Simulation summary

Calculations on a freestanding (111)-oriented cubic Fm-3m ZrO$_2$ thin film with a thickness of 4 cation layers (bare slab, symmetry preserved) with one-shot HSE06 on r²SCAN+rVV10 orbitals and geometries (remark: not checked against measurements; keeps its phase only while its symmetry is held; the k-mesh can miss a band edge) yield an ionization energy averaged over both surfaces of 7.93 eV, an electron affinity E$_{vac}$ − E$_C$ (avg. of both sides) of 2.62 eV and a calculated energy band gap (counting any surface states) of 5.31 eV.

Calculations on a free-standing (110) film of 8 cation layers cut from polar orthorhombic (Pca21) HfO2 (polar axis c, at +1.5% biaxial strain, bare) with one-shot HSE06 on r²SCAN+rVV10 orbitals and geometries (remark: this method missed its lab check; the k-mesh can miss a band edge) yield an ionization energy from the bulk VBM averaged over both surfaces of 6.99 eV.

Calculations on a free-standing Hf$_{0.5}$Zr$_{0.5}$O$_2$ slab (parent phase: antipolar orthorhombic Pbca, orientation: (001), cation layers: 6) ((hkl) in the 10.0 × 5.2 × 5.1 Å cell setting, Hf/Zr ordered in alternate planes, in-plane ε$_{xx}$ = ε$_{yy}$ = -3%, no adsorbates) with r²SCAN+rVV10 (remark: the same calculation in HSE06 missed its lab check; the k-mesh can miss a band edge) yield an ionization energy from the bulk VBM averaged over both surfaces of 7.19 eV.